Simulation summary

According to r2SCAN, Pd4Cu3Ge2 (C2/m, No. 12) has a resistivity times mean free path along worst axis of 19.1 ×10⁻¹⁶ Ω m². According to r2SCAN, La3NiZn3 (Imm2, No. 44) has a reflectance (450 nm) of 59 %, a reflectance (550 nm) of 59 %, a reflectance (633 nm) of 60 % and a reflectance (650 nm) of 61 %. According to r2SCAN, LaYPtGa (Amm2, No. 38) has an electrons per atom (filled shells, Pt 5d) of 8.9, a band centre from the Fermi level (filled shells, Pt 5d) of -3.50 eV, an electrons per atom (filled shells, Ga 4s) of 1.2, a band centre from the Fermi level (filled shells, Ga 4s) of -6.43 eV, an electrons per atom (filled shells, Ga 4p) of 2.4 and a band centre from the Fermi level (filled shells, Ga 4p) of -1.96 eV. At the r2SCAN level, Ag2PaF8 (Fmm2, No. 42) shows a volume of 15.2 Å³/atom. According to r2SCAN, AgCrF7 (Pnma, No. 62) has a net magnetic moment of 0.00 μB/atom. At the r²SCAN+rVV10 shifted to the HSE06 gap level, Na3Mg2UTe6 (C2/m) shows a refractive index at long wavelengths of 2.85, an electronic permittivity of 8.11, a refractive index at 589 nm of 3.03, a birefringence at long wavelengths of 0.256, a birefringence at 589 nm of 0.578 and an onset of direct absorption at 1 per μm of 1.39 eV. At the r2SCAN level, D88 Zr5Si3 shows a permittivity at 633 nm (ε1) of 2.7 and a permittivity at 633 nm (ε2) of 22. According to r²SCAN+rVV10, Ba3Sr3As4P2 (P-62m, No. 189) has an energy above hull of 19 meV/atom, a cohesive energy of 3.93 eV/atom and a density of 4.44 g/cm³. According to r2SCAN, Pt5Zn4In (P4/mmm, No. 123) has a mean interband ε2 from 800 to 2500 nm of 21. At the r2SCAN level, La5Sn4 (Pnma, No. 62) shows a hydrostatic bulk modulus of 48.2 GPa. According to r²SCAN+rVV10, CdGe3Br8 (R-3m, No. 166) has a field gradient Vzz (Cd) of 0.46 ×10²¹ V/m², a field gradient's asymmetry (Cd) of 0.00, a field gradient Vzz (Ge) of 0.67 ×10²¹ V/m², a field gradient's asymmetry (Ge) of 0.12, a quadrupole coupling size (Ge) of 3.16 MHz and a highest NQR line (Ge) of 0.526 MHz. At the r2SCAN level, C36 ZrFe2 shows a nearest neighbours (Fe–Fe) of 2.50 Å and a nearest neighbours (Zr–Fe) of 2.94 Å.